{"compound": "non-crystalline InGaZnO4 formed by cooling at 270 kelvin per picosecond", "system": "H atom (neighbours Zn at 1.63 Å (which has 3 O), Zn at 1.70 Å (4 O); nearest O at 2.74 and 2.79 Å) at an O vacancy holding two H (charge +2; as one H on metal and a hydroxyl; the missing O was bonded to 2 In and 2 Zn; nearest metals Zn at 1.7 Å, Zn at 1.9 Å, In at 2.9 Å, In at 3.4 Å and Ga at 3.5 Å)", "method": "LAK on r2SCAN geometries", "remark": "such values missed their lab check, which had only other elements; a learned potential made the glass; includes a lasting rearrangement of the glass", "C_Q(²H) [MHz]": 0.065, "quadrupole asymmetry parameter η": 0.45}
{"compound": "Si(100)-(2×1), with one Cl on each dimer atom", "system": "etch step (*Si)2(*SiCl)Si• + CH2F2(g) → (*Si)2(*SiCl)SiF + CH2F(g) (the dangling bond taking F from CH2F2), 1.18 nm² cell", "method": "HSE06-D3(BJ)//r2SCAN+rVV10", "remark": "its electronic state is in doubt; its k-points omit Γ, so the gap may be too wide", "theoretical E_gap (thin slab, incl. surface states, TS) [eV]": 0.38}
{"compound": "tetragonal PTO", "system": "nickel interstitial (Ni_i)", "method": "HSE06 hybrid DFT", "remark": "this charge state isn't settled", "minimum Ni–O interatomic distance in charge state +3 [Å]": 1.83, "minimum Ni–O interatomic distance in charge state +2 [Å]": 1.84, "minimum Ni–O interatomic distance in charge state +1 [Å]": 1.98, "minimum Ni–O interatomic distance in charge state 0 [Å]": 1.98}
{"compound": "cubic boron arsenide", "space_group": "F-43m", "system": "nickel interstitial (Ni_i), optimal growth conditions for doping, Ni at -0.82 eV on a chemical-potential scale where the pure element is 0", "method": "r2SCAN with HSE06 band edges", "remark": "a lower state may be missing; not checked against measurements", "ΔEf(q = 0) with the Fermi energy at the VBM [eV]": 3.49, "formation energy (EF = Eg/2) [eV]": 3.49}